Computed values

* non-crystalline SiO$_{2}$ with 4.1 surface OH groups per square nanometer, reaction Mo(cht)(CO)3 → Mo(cht)(CO)2* + CO (Mo(cht)(CO)3 = tricarbonyl(cycloheptatriene)molybdenum) at a full inhibitor layer of (dimethylamino)trimethylsilane (bound by SiMe3(NMe2) + H* → SiC3H9* + C2H7N; 2.8 per nm²), 1.45 nm² slab cell, gas phase at 10 Pa: transition-state theory on ωB97M-V//r2SCAN+rVV10 (remark: not checked against measurements; a spectator ligand has slipped on or left its metal; from a constrained structure, not a true saddle; one patch of a glass that a learned potential made; the slab has a lower form; with estimated vibrations) log10 of the rate constant from the adsorbed state in s⁻¹ at 250 °C -13.8
* clean W(110), reaction Mo(NMe2)4 → Mo(NMe2)3* + NMe2* (Mo(NMe2)4 = tetrakis(dimethylamido)molybdenum) at a full inhibitor layer of aniline (bound by aniline → C6H6N* + ½ H2; 2.0 per nm²), 1.48 nm² slab cell, gas phase at 10 Pa: transition-state theory on optB88-vdW//r2SCAN+rVV10 (remark: not checked against measurements; its electronic state is in doubt; with estimated vibrations) log10 of the rate constant from the adsorbed state in s⁻¹ at 250 °C -11.7
* amorphous Si$_{3}$N$_{4}$ surface with 4.3 NH$_{2}$ nm⁻² and 4.3 NH nm⁻², reaction [C2H3O2]* + Hf(OtBu)4 → OtBu* + [C2H3O2]Hf(OtBu)3 (Hf(OtBu)4 = tetrakis(tert-butoxo)hafnium) at a full inhibitor layer of acetic acid (bound by AcOH + NH2* → C2H3O2* + NH3; 4.3 per nm²), less one molecule per cell,, 1.16 nm² slab cell, gas phase at 10 Pa: transition-state theory on HSE06-D3(BJ)//r2SCAN+rVV10 (remark: not checked against measurements; an unconfirmed saddle; crowded by its periodic images; its edge-sharing tetrahedra may be unusually reactive; one patch of a glass that a learned potential made; the slab has a lower form; with estimated vibrations) log10 of the rate constant from the adsorbed state in s⁻¹ at 250 °C -20.4
* non-crystalline HfO$_{2}$ with 6.7 surface OH groups per square nanometer, reaction [C6H5N]H* + Hf(OtBu)4 → [C6H5N]Hf(OtBu)3* + tBuOH (Hf(OtBu)4 = tetrakis(tert-butoxo)hafnium) at a full inhibitor layer of aniline (bound by aniline + OH* → C6H6N* + H2O; 4.2 per nm²), 1.19 nm² slab cell, gas phase at 10 Pa: transition-state theory on optB88-vdW//r2SCAN+rVV10 (remark: not checked against measurements; crowded by its periodic images; from a constrained structure, not a true saddle; one patch of a glass that a learned potential made; the products lie above the transition state; with estimated vibrations) log10 of the rate constant from the adsorbed state in s⁻¹ at 250 °C -19.3
* amorphous Al2O3 with 7.2 OH per nm², reaction GeH4 → GeH3* + H* (with the H going to the surface's O), 1.11 nm² cell, gas at 10 Pa: transition-state theory on rev-vdW-DF2//r2SCAN+rVV10 (remark: this method missed its lab check on sticking probabilities; includes a surface proton's move; one patch of a glass that a learned potential made; the slab has a lower form; with estimated vibrations) log10 of the rate constant from the adsorbed state in s⁻¹ at 250 °C -0.3
* clean Ru(0001), reaction Hf(NMe2)4 → Hf(NMe2)3* + NMe2* (Hf(NMe2)4 = tetrakis(dimethylamido)hafnium) at a full inhibitor layer of 1-hexyne (bound by BuCCH → C6H9* + ½ H2; 6.3 per nm²), 1.57 nm² slab cell, gas phase at 10 Pa: transition-state theory on optB88-vdW//r2SCAN+rVV10 (remark: not checked against measurements; a structure isn't fully relaxed; a surface atom is drawn up, over an unknown barrier; from a constrained structure, not a true saddle; with estimated vibrations) log10 of the rate constant from the adsorbed state in s⁻¹ at 250 °C -70.9
* clean Mo(110), reaction Ru(EtCp)2 → Ru(EtCp)* + EtCp* (Ru(EtCp)2 = bis(ethylcyclopentadienyl)ruthenium), 1.12 nm² slab cell, gas phase at 10 Pa: transition-state theory on optB88-vdW//r2SCAN+rVV10 (remark: r2SCAN+rVV10 missed its lab check on sticking probabilities; a higher saddle may lie on the way; crowded by its periodic images; the adsorbed molecule has a nearly broken bond; with estimated vibrations) log10 of the rate constant from the adsorbed state in s⁻¹ at 250 °C 7.6